Formula  Case  Method  Remark  Result
pristine W(110)  reaction SiH(NMe2)3 → Si(NMe2)3* + H* (SiH(NMe2)3 = tris(dimethylamino)silane) at a full inhibitor layer of butanethiol (bound by BuSH → C4H9* + S* + ½ H2; 2.7 per nm²), less one molecule per cell,, lateral cell area: 1.48 nm²  rev-vdW-DF2//r2SCAN+rVV10  not checked against measurements; the inhibitors move aside, over an unknown barrier  energy of the adsorbed products relative to the separated reactants -1.84 eV
reaction Ti(N(CH3)2)(NH2)(Cp)* → Ti(N(CH3)2)(Cp)* + NH2* on N/Ti-terminated TiN(100)  -  optB88-vdW//rev-vdW-DF2  this method puts whole depositions too far uphill  ΔEr (each adsorbed species calculated separately) 1.10 eV
H-transfer step from adsorbed HN(CH3)2 to the Cu(111) surface, HN(CH3)2* → N(CH3)2* + H*  -  RPBE//rev-vdW-DF2  not checked against measurements  ΔEr (each adsorbed species calculated separately) 0.95 eV
amorphous MoO3 with 4.1 OH per nm² (a model of molybdenum's native oxide)  reaction HfCp2Cl2 → Hf(C5H5)2Cl* + Cl* (HfCp2Cl2 = dichlorobis(cyclopentadienyl)hafnium), 1.46 nm² cell  rev-vdW-DF2//r2SCAN+rVV10  not checked against measurements; one patch of a glass that a learned potential made  energy of the adsorbed products relative to the separated reactants -1.16 eV
bare Ru(10-10)  etch step Cl2(g) → 2 Cl (each on 2 Ru) (Cl2 breaking its Cl-Cl bond), 0.92 nm² cell  RPBE//r2SCAN+rVV10  not checked against measurements; its electronic state is in doubt; r2SCAN+rVV10's magnetism here may be an artefact  energy of reaction, separated reactants to product -4.45 eV
H-transfer step from adsorbed HCHO to the Pt(111) surface, HCHO* → HCO* + H*  -  r2SCAN+rVV10//rev-vdW-DF2  not checked against measurements  ΔEr (each adsorbed species calculated separately) -0.68 eV
a-SiO2 with an OH site density of 4.1 sites/nm²  reaction [C2H3O2]* + Zr(NMe2)4 → NMe2* + [C2H3O2]Zr(NMe2)3 (Zr(NMe2)4 = tetrakis(dimethylamido)zirconium) at a full inhibitor layer of acetic acid (bound by AcOH + OH* → C2H3O2* + H2O; 3.4 per nm²), lateral cell area: 1.45 nm²  HSE06-D3(BJ)//r2SCAN+rVV10  not checked against measurements; one patch of a glass that a learned potential made; the slab has a lower form  energy of the adsorbed products relative to the separated reactants -1.46 eV; reaction energy from the separated reactants to the separated products -0.54 eV
H-transfer step from adsorbed SiHF2 to the Mo(111) surface, SiHF2* → SiF2* + H*  -  rev-vdW-DF2  not checked against measurements  ΔEr (each adsorbed species calculated separately) -0.12 eV
a-Al2O3 with an OH site density of 7.2 sites/nm²  reaction O-[C3H9Si]* + Ru(EtCp)2 → O-Ru(EtCp)* + [C3H9Si]EtCp (Ru(EtCp)2 = bis(ethylcyclopentadienyl)ruthenium) at a full inhibitor layer of (dimethylamino)trimethylsilane (bound by SiMe3(NMe2) + H* → SiC3H9* + C2H7N; 2.7 per nm²), lateral cell area: 1.11 nm²  rev-vdW-DF2//r2SCAN+rVV10  not checked against measurements; one patch of a glass that a learned potential made; the slab has a lower form  energy of the adsorbed products relative to the separated reactants 3.31 eV; reaction energy from the separated reactants to the separated products 3.65 eV
AlHCl2* → AlHCl* + Cl* on the Al-terminated Al3Ti(110) surface  -  rev-vdW-DF2  this method puts whole depositions too far uphill  ΔEr (each adsorbed species calculated separately) 0.32 eV
clean Si(001)-2×1, strained by +3.0% in its plane, with its top layer of P  reaction 2 P (top layer) → P2(g) + a dimer vacancy (desorption of a group V dimer) at the two atoms of one dimer (bare P and bare P), 2.51 nm² slab cell  r2SCAN+rVV10  not checked against measurements; for the first to leave a perfect terrace  reaction energy with products at infinite separation 5.12 eV
reaction AlH(N(CH3)3)* → AlH* + N(CH3)3* on Al-terminated θ-CuAl2(001)  -  rev-vdW-DF2  this method puts whole depositions too far uphill  ΔEr (each adsorbed species calculated separately) -0.05 eV
reaction AlH2(N(CH3)3)* → AlH(N(CH3)3)* + H* on Al-terminated γ-TiAl(110)  -  RPBE//rev-vdW-DF2  this method puts whole depositions too far uphill  ΔEr (each adsorbed species calculated separately) -0.17 eV
AlN(0001) with 75% of the surface Al atoms bearing NH2 and 25% bearing NH3  reaction Mo(MeCp)(CO)2(NO) → Mo(MeCp)(CO)(NO)* + CO (Mo(MeCp)(CO)2(NO) = dicarbonyl(methylcyclopentadienyl)(nitrosyl)molybdenum), lateral cell area: 1.00 nm²  HSE06-D3(BJ)//r2SCAN+rVV10  not checked against measurements; the polar slab has an unscreened field  energy of the adsorbed products relative to the separated reactants 0.32 eV; reaction energy from the separated reactants to the separated products 0.53 eV; ΔE_des (gaseous product) 0.21 eV
Al(C2H5)Cl2* dissociation into AlCl2* and C2H5* on the Al/Sc-terminated Al3Sc(111) surface  -  RPBE//rev-vdW-DF2  this method puts whole depositions too far uphill  ΔEr (each adsorbed species calculated separately) 0.21 eV
disordered RuO2 layer on Ru(0001), with 3.8 OH per nm² (a model of ruthenium's native oxide)  reaction Ru(tmm)(CO)3 → Ru(tmm)(CO)2* + CO (Ru(tmm)(CO)3 = tricarbonyl(trimethylenemethane)ruthenium) at a full inhibitor layer of bis(dimethylamino)dimethylsilane (bound by SiMe2(NMe2)2 + H* → SiC4H12N* + C2H7N; 1.9 per nm²), 1.57 nm² cell  rev-vdW-DF2//r2SCAN+rVV10  not checked against measurements; its electronic state is in doubt; one patch of a glass that a learned potential made  reaction energy from the separated reactants to the separated products 1.41 eV
CH2CCCHCHCH* + O* -> CH2CCCHCHC* + OH* on Rh (211)  -  optB88-vdW//rev-vdW-DF2  not checked against measurements  ΔEr (each adsorbed species calculated separately) -0.38 eV
Cu2O(100) with 5.6 bridging OH per nm² (a model of copper's native oxide)  reaction [C5H7O2]* + MoCl5 → Cl* + [C5H7O2]MoCl4* at a full inhibitor layer of acetylacetone (enol) (bound by Hacac + OH* → C5H7O2* + H2O; 2.8 per nm²), less one molecule per cell,, 1.43 nm² cell  HSE06-D3(BJ)//r2SCAN+rVV10  not checked against measurements; its electronic state is in doubt; other bonds change too  energy of the adsorbed products relative to the separated reactants -0.72 eV
the reaction AlCpI2* → AlI2* + (Cp)* on Al/Rh-terminated RhAl(110)  -  rev-vdW-DF2  this method puts whole depositions too far uphill; a pose with a barely broken bond is lower  ΔEr (each adsorbed species calculated separately) 0.11 eV
MoBr4* + SiI3* → MoBr3* + SiBrI3* step on the (112) surface of tetragonal MoSi2 with Si termination  -  RPBE//rev-vdW-DF2  this method puts whole depositions too far uphill  ΔEr (each adsorbed species calculated separately) -0.61 eV
monoclinic ZrO2(-111), hydroxylated (4.5 bridging OH per nm²)  reaction SiMe2(NMe2)2 → SiMe2(NMe2)* + NMe2* (SiMe2(NMe2)2 = bis(dimethylamino)dimethylsilane), lateral cell area: 1.33 nm²  rev-vdW-DF2//r2SCAN+rVV10  not checked against measurements  energy change from isolated reactants to adsorbed products, surface annealed -0.94 eV
step in which adsorbed Al(CH3)2Cl and adsorbed TaF5 react to give adsorbed Al(CH3)2ClF and adsorbed TaF4 on Al-terminated Al3Ta(110)  -  optB88-vdW//rev-vdW-DF2  this method puts whole depositions too far uphill  ΔEr (each adsorbed species calculated separately) -0.48 eV
uncovered GaN (10-10) crystal face  etch step *NH2 + *NH → *N + NH3(g) (NH3 forming from NH2 and a neighbouring NH; once the site has reacted with 3 HCl), periodic slab with a lateral area of 0.99 nm²  rev-vdW-DF2//r2SCAN+rVV10  not checked against measurements; may include halogens' moves to other cations; other bonds change too; the initial surface may have a lower form  reaction energy (to the separated products, at the best site found) 2.87 eV
CH3OH* ⟶ CH2OH* + H* at the Ni-terminated (100) facet of δ-phase Ni2Si (lattice constants b < a < c)  -  optB88-vdW//rev-vdW-DF2  not checked against measurements  ΔEr (each adsorbed species calculated separately) 0.54 eV
H-covered Si(001)-2×1  reaction H(g) + H* → H2(g) (abstraction by a radical) at a surface Ge atom next to Si, 2.36 nm² cell  HSE06-D3(BJ)//r2SCAN+rVV10  not checked against measurements  reaction energy from separated reactants to separated products -1.36 eV; reaction energy from separated reactants to adsorbed products, before desorption -1.40 eV; desorption energy of the volatile product 0.05 eV
the reaction 2 NH2* → NH3* + NH* on Hf/N-terminated HfN(100)  -  rev-vdW-DF2  not checked against measurements; the program warned about an electronic state  ΔEr (each adsorbed species calculated separately) 1.08 eV
phosphosilicate glass (P/Si molar ratio 0.125, simulated as Si32P4O74)  reaction P=O + HF → P(F)-OH of one molecule with one P=O bond, selected typical bond: 1.45 Å, bonds from target P to O: 1.45, 1.55, 1.55 and 1.59 Å, coordination of the double-bond O: 1 P  r2SCAN on r2SCAN+rVV10 geometries  the same calculation in r2SCAN+rVV10 missed its lab check on reaction energies; the glass is a bond-switching model  E(product) − E(empty glass) − E(free molecule) 0.21 eV
TaF2* + H* -> TaF* + HF* step on the Si-terminated TaSi2(10-12) slab  -  rev-vdW-DF2  this method puts whole depositions too far uphill  ΔEr (each adsorbed species calculated separately) 1.23 eV
CH2NH(ads) → CH2N(ads) + H(ads) on Si-terminated PtSi(011) (axes b < a < c)  -  optB88-vdW//rev-vdW-DF2  not checked against measurements  ΔEr (each adsorbed species calculated separately) 0.18 eV
clean amorphous HfO2  reaction [C6H5N]H* + MoCl5 → [C6H5N]MoCl4* + HCl at a full inhibitor layer of aniline (bound by aniline → C6H6N* + H*; 1.7 per nm²), less one molecule per cell,, lateral cell area: 1.19 nm²  optB88-vdW//r2SCAN+rVV10  not checked against measurements; one patch of a glass that a learned potential made; other bonds change too; the reference layer relaxed to a lower form  energy of the adsorbed products relative to the separated reactants -3.04 eV; reaction energy from the separated reactants to the separated products -2.00 eV
SiH3Cl* → SiH3* + Cl* on the Si-terminated Mo3Si(110) surface  -  rev-vdW-DF2  not checked against measurements  ΔEr (each adsorbed species calculated separately) 0.08 eV
a-MgSiO3  reaction Si-O + NH3 → Si-NH2 + H-O of one molecule with one Si-O bond, averaged over 3 representative bonds  rev-vdW-DF2 on r2SCAN+rVV10 geometries  the same calculation in r2SCAN+rVV10 missed its lab check on reaction energies; a learned potential made the glass; the search is unsure in glasses with a metal; at some sites the attacked bond doesn't fully break; includes a settling of the glass itself; at some sites it includes a settling of the glass itself  E(product) − E(empty glass) − E(free molecule) 1.77 eV